elemental silicon-I, Cr<sub>Si</sub> / DD-RSH-CAM (remark: this charge state isn't settled) / nearest-neighbour Cr–Si distance, charge state +1: 2.51 Å / Cr dopant offset from the lattice site at q = +1: 0.33 Å / nearest-neighbour Cr–Si distance, charge state 0: 2.46 Å / Cr dopant offset from the lattice site at q = 0: 0.16 Å / nearest-neighbour Cr–Si distance, charge state -1: 2.42 Å / Cr dopant offset from the lattice site at q = -1: 0.09 Å
3C-carborundum, Cr<sub>C</sub> / r2SCAN / nearest-neighbour Cr–Si distance, charge state 0: 2.14 Å / Cr dopant offset from the lattice site at q = 0: 1.16 Å
FeSi-type ruthenium monosilicide (space group P2<sub>1</sub>3), Cr<sub>i</sub> / DD-RSH-CAM (remark: this charge state isn't settled) / nearest-neighbour Cr–Si distance, charge state +3: 2.18 Å / nearest-neighbour Cr–Si distance, charge state +2: 2.18 Å